Computed values

Q: What does PET-OMat-S (machine-learned potential) give for B4P3N [P-43m, no. 215]?
A: The formation energy from the elements is -0.29 eV atom⁻¹.

Q: What does PBEsol give for Ru3OsAl4 [Im-3m]?
A: The formation energy from the elements is -0.57 eV atom⁻¹.

Task: estimate the PET-OMAD-S (machine-learned potential) result for tantalum titanium boride (TaTi2B6) [R-3m, no. 166].
Answer: formation energy from the elements -1.02 eV atom⁻¹

Q: What does vdW-DF-C09 give for AlNbCO [P3m1, no. 156] (remark: doubtful: it includes the strain energy of another functional's geometry)?
A: The formation energy from the elements is -0.99 eV atom⁻¹.

Task: estimate the r2SCAN result for HfZr2TiN4 [P4/mmm].
Answer: formation energy from the elements -1.89 eV atom⁻¹

Task: estimate the LDA result for the Zr-In compound ZrIn [P4/nmm, no. 129].
Answer: formation energy from the elements -0.18 eV atom⁻¹

Task: estimate the PET-OMAD-S (machine-learned potential) result for Y2ScInN4 [R-3m].
Answer: formation energy from the elements -1.40 eV atom⁻¹

Q: What does AM05 give for the Pt-Cu-Al compound PtCuAl [P3m1, no. 156]?
A: The formation energy from the elements is -0.34 eV atom⁻¹.